Simulation summary

## GaIn₂P₂Sb (Imm2)
vdW-DF-C09 results
mean electron mass: 0.03 m_e

## PdP₂S₆ (C2), atomically thin sheet, N = 2 layers
r²SCAN+D3(BJ) results
remark: doubtful
mean electron mass: 0.65 m_e

## half-Heusler PbPtHf (F-43m)
TASK results
mean electron mass: 0.12 m_e

## HgTeCl (P-1)
r²SCAN+D3(BJ)+SOC results
mean electron mass: 0.21 m_e

## ordered Mg₀.₇₅Zn₀.₂₅WN₂ (C2/m)
r2SCAN results
mean electron mass: 0.72 m_e

## ordered As₂Te₀.₅S₂.₅ (Cm)
r²SCAN+D3(BJ) results
remark: doubtful
mean electron mass: 0.31 m_e

## ZnMgSiO₄ (P2/m)
r2SCAN results
mean electron mass: 0.37 m_e

## SnCaBa₂Te₄ (P2/m)
r2SCAN results
mean electron mass: 0.41 m_e

## TeAsCl (P6₃mc), atomically thin sheet, 1 ML
rVV10 results
mean electron mass: 0.16 m_e

## ordered Al₀.₅Ga₀.₅PTe₂Se₂ (P1)
PBEsol results
mean electron mass: 0.60 m_e

## ordered RbNa₀.₅Li₀.₅Te (P-4m2)
r2SCAN results
mean electron mass: 0.25 m_e

## CdCsBrCl₂ (P4/mmm)
LDA results
mean electron mass: 0.19 m_e

## BiSbSe₂Te (R3m), atomically thin sheet, N = 2 layers
PBEsol+D3 results
mean electron mass: 0.10 m_e

## ordered W₀.₅Mo₀.₅SSe (C2/m)
vdW-DF3-opt2 results
remark: doubtful
mean electron mass: 0.65 m_e

## ordered Sn₀.₅Ge₀.₅Se₀.₃₇₅S₀.₁₂₅Te₀.₅ (Cm)
r²SCAN+rVV10 results
remark: doubtful
mean electron mass: 0.24 m_e

## ordered Mg₀.₅Zn₀.₅Se (I-42d)
PBEsol results
mean electron mass: 0.14 m_e

## MgPSe3 (R-3), sheet, 2 layers
HSE06+D3 results
remark: doubtful: two programs disagree under rVV10
mean electron mass: 0.40 m_e

## Li₆AsPS₂Se₆ (Cm)
HSE06 results
mean electron mass: 1.06 m_e

## SnLi₂K₂Te₄ (Fmm2)
HSE06 results
mean electron mass: 0.42 m_e

## TlCuBiCl6 (C2)
GAM results
mean electron mass: 1.75 m_e

## CuSc₅Se₆S₂ (R3m)
HSE06 results
remark: doubtful: the result may have an error that comes from the set-up or the analysis
mean electron mass: 0.57 m_e

## Mo₃S₂Se₃Te (Cm), atomically thin sheet, 1 ML
r²SCAN+D3(BJ)-ATM+SOC results
mean electron mass: 0.50 m_e

## scandium oxide bromide (ScOBr) (Pmmn)
r²SCAN+D3(BJ)-ATM results
remark: doubtful
mean electron mass: 1.62 m_e

## In₂Po₅ (C2/m), atomically thin sheet, 1 ML
LDA results
mean electron mass: 0.11 m_e

## CaO₄Cl₂ (Ccce), atomically thin sheet, 1 ML
HISS results
mean electron mass: 0.98 m_e

## LiInTe2 (Pnnm)
PBEsol results
remark: doubtful: the gap is so narrow that the bands may be inverted
mean electron mass: 0.45 m_e

## Zn₂OS (I-42d)
optB86b-vdW results
mean electron mass: 0.15 m_e

## ZrRb₂Cl₄Br₂ (C2/m)
PBEsol results
remark: doubtful
mean electron mass: 1.72 m_e

## Hf2SSe3 (Pmn21), sheet, 1 layer
GLLB-SC results
mean electron mass: 0.39 m_e

## Na2HgSnSe4 (I-4)
AM05 results
mean electron mass: 0.22 m_e

## Ti4Rh4AsP3 (P-43m)
vdW-DF3-opt2 results
mean electron mass: 0.61 m_e

## Na₂CsH₃ (Immm)
r2SCAN results
remark: doubtful
mean electron mass: 0.52 m_e